Calculated properties

With HSE06, we obtain for Mg4Al11O20 (R-3m) a calculated least direct gap of 2.65 eV.

Calculations on rhombohedral La3Sc2Si3O9N3 (R-3c) with HSE06 yield a calculated least direct gap of 2.65 eV and a density of 5.14 g/cm³.